Simulation summary

C₁₂H₃₂O₂₂Yb₂ (space group P1̄, No. 2) by r2SCAN+rVV10 → mean Bader charge (Yb) 2.26 e, mean Bader charge (H) 0.42 e, mean Bader charge (C) 0.83 e, mean Bader charge (O) -1.28 e
Zn₂CaBaSi₂ (space group P3̄m1, No. 164) by r²SCAN → mean Bader charge (Ba) 1.24 e, mean Bader charge (Ca) 1.41 e, mean Bader charge (Zn) -0.18 e, mean Bader charge (Si) -1.14 e
LaCrGa5 (space group P4/mmm) by r²SCAN → mean Bader charge (La) 1.28 e, mean Bader charge (Cr) 0.41 e, mean Bader charge (Ga) -0.34 e
C₁₀H₆N₄O₅Zn (space group P1̄, No. 2) by r2SCAN+rVV10 → mean Bader charge (Zn) 1.38 e, mean Bader charge (C) 0.57 e, mean Bader charge (O) -1.26 e, mean Bader charge (N) -0.85 e, mean Bader charge (H) 0.44 e
C13H22N2O2 (space group P-1) by r2SCAN+rVV10 → mean Bader charge (C) 0.30 e, mean Bader charge (H) 0.06 e, mean Bader charge (O) -1.26 e, mean Bader charge (N) -1.32 e
ZnMoHf₂ (space group P4/mmm, No. 123) by r²SCAN → mean Bader charge (Hf) 1.11 e, mean Bader charge (Mo) -1.21 e, mean Bader charge (Zn) -1.01 e
C₁₀H₁₈CaCl₂F₂N₂O₄ (space group P2₁, No. 4) by r2SCAN+rVV10 → mean Bader charge (F) -0.69 e
Sr2MnS2F2 (space group P-4m2) by r²SCAN → mean Bader charge (Sr) 1.63 e, mean Bader charge (Mn) 1.15 e, mean Bader charge (S) -1.35 e, mean Bader charge (F) -0.86 e
InMo₂Ti₃ (space group P4/mmm, No. 123) by r²SCAN → mean Bader charge (Ti) 1.09 e, mean Bader charge (Mo) -1.22 e, mean Bader charge (In) -0.82 e
InPF₆ (space group R3̄m, No. 166) by r²SCAN → mean Bader charge (In) 0.99 e, mean Bader charge (P) 3.99 e, mean Bader charge (F) -0.83 e
Sc2Ti2N3 (space group C2/m) by r²SCAN → mean Bader charge (Sc) 1.66 e, mean Bader charge (Ti) 1.23 e, mean Bader charge (N) -1.92 e
LiNaK₂O₂ (space group Ibam, No. 72) by r²SCAN → mean Bader charge (K) 0.76 e, mean Bader charge (Na) 0.82 e, mean Bader charge (Li) 0.88 e, mean Bader charge (O) -1.61 e